Calculated properties

According to DFT (PBEsol), Ca<sub>Y</sub> in yttrium orthoaluminate (space group Pnma, orthorhombic) (substitution level 1/8) (remark: doubtful: the moment doesn't fit the electron count, so bands are partly filled on this k-mesh) has a net spin moment of the cell of 0.522 μB and a largest spin moment on one atom of 0.041 μB.

At the r2SCAN+rVV10 level, Zr<sub>Sc</sub> in AlLu<sub>2</sub>O<sub>6</sub>Sc (space group R3, rhombohedral) (substitution level 1/4) shows a net spin moment of the cell of 1 μB and a largest spin moment on one atom of 0.164 μB.

At the mBEEF level, Ga<sub>Zn</sub> in CrMgN<sub>4</sub>Zn<sub>2</sub> (space group Pmn2<sub>1</sub>, orthorhombic) (substitution level 1/8) shows a net spin moment of the cell of 1 μB and a largest spin moment on one atom of 0.826 μB.

According to DFT (PBEsol), V<sub>Br</sub><sup>0</sup> (next to 1 Pt) in Br<sub>6</sub>Cs<sub>2</sub>HgPt (space group I4/mmm, tetragonal) (simulation box of 30 atoms) (remark: doubtful: the moment doesn't fit the electron count, so bands are partly filled on this k-mesh) has a net spin moment of the cell of 0.561 μB and a largest spin moment on one atom of 0.192 μB.

At the vdW-DF2 level, Sb<sub>Zn</sub> in CdHg<sub>2</sub>Te<sub>4</sub>Zn (space group P-42m, tetragonal) (substitution level 1/4) (remark: doubtful) shows a net spin moment of the cell of 0.164 μB and a largest spin moment on one atom of 0.022 μB.

According to DFT (PBEsol), a neutral H interstitial in CsRb2BiF6 (space group R3) (40-atom cell) (remark: doubtful) has a net spin moment of the cell of 1 μB.

At the r2SCAN+rVV10 level, Cd<sub>Al</sub> (site 3 of 3) in Al<sub>3</sub>InN<sub>6</sub>Sc<sub>2</sub> (space group Pmm2, orthorhombic) (substitution level 1/12) shows a net spin moment of the cell of 1 μB and a largest spin moment on one atom of 0.179 μB.

At the DFT (r2SCAN) level, As substituting for Se (site 2 of 3) in Cd3ZnSSe3 (space group P3m1) (1 in 12) (remark: doubtful: the moment doesn't fit the electron count, so bands are partly filled on this k-mesh) shows a net spin moment of the cell of 0.778 μB and a largest spin moment on one atom of 0.264 μB.

According to DFT (LDA), a neutral Se vacancy (6-fold site) in Ca2Al2Se5 (space group P-3m1) (36-atom cell) has a net spin moment of the cell of 0.007 μB and a largest spin moment on one atom of 0.000 μB.

According to rev-vdW-DF2, Ge<sub>In</sub> (site 2 of 2) in Al<sub>3</sub>GaIn<sub>2</sub>P<sub>6</sub> (space group Pm, monoclinic) (substitution level 1/4) (remark: doubtful) has a net spin moment of the cell of 0.010 μB and a largest spin moment on one atom of 0.001 μB.

At the DFT (PBEsol) level, Y substituting for Ba (8-fold site) in Ba2Sc2O5 (space group P4/mmm) (1 in 8) (remark: doubtful) shows a net spin moment of the cell of 0.185 μB and a largest spin moment on one atom of 0.005 μB.

At the r2SCAN+rVV10 level, Cd<sub>In</sub> in AgInTe<sub>4</sub>Zn<sub>2</sub> (space group I-42m, tetragonal) (substitution level 1/4) (remark: doubtful) shows a net spin moment of the cell of 0.230 μB and a largest spin moment on one atom of 0.023 μB.

According to DFT (r2SCAN), Pt<sub>Ag</sub> in 2H delafossite silver aluminate (substitution level 1/8) (remark: doubtful) has a net spin moment of the cell of 0.250 μB and a largest spin moment on one atom of 0.103 μB.

At the TPSS level, Sr<sub>i</sub><sup>0</sup> in Ba<sub>2</sub>O<sub>8</sub>SrV<sub>2</sub> (space group R-3m, rhombohedral) (simulation box of 26 atoms) shows a net spin moment of the cell of 2 μB and a largest spin moment on one atom of 0.826 μB.

At the optPBE-vdW level, Mn<sub>As</sub> (4-fold site) in As<sub>4</sub>Cd<sub>2</sub>Ge (space group Pnma, orthorhombic) (substitution level 1/16) (remark: doubtful: the moment doesn't fit the electron count, so bands are partly filled on this k-mesh) shows a net spin moment of the cell of 4.443 μB and a largest spin moment on one atom of 3.766 μB.

According to TASK, V substituting for Ti in TiMoSTe3 (space group P3m1) (1 in 4) (remark: doubtful: the moment doesn't fit the electron count, so bands are partly filled on this k-mesh) has a net spin moment of the cell of 1.889 μB and a largest spin moment on one atom of 1.929 μB.